First-principles data

Calculations on orthorhombic Si<sub>3</sub>NbC<sub>4</sub> in Cmmm with PET-OMat-S (machine-learned potential) yield a cell volume per atom of 9.4 Å^3/atom. With r2SCAN, we obtain for SnSi11 in P3m1 (-0.75% biaxial strain in the (0001) plane) a cell volume per atom of 20.9 Å^3/atom. With PET-MAD-S 1.6 (machine-learned potential), we obtain for trigonal MoTaN<sub>2</sub> in P3m1 a cell volume per atom of 12.4 Å^3/atom. Calculations on monoclinic PtVTe<sub>4</sub> in P2/m (biaxial ε<sub>∥</sub> = +1.2%, (001) plane) with PBEsol yield a cell volume per atom of 25.2 Å^3/atom.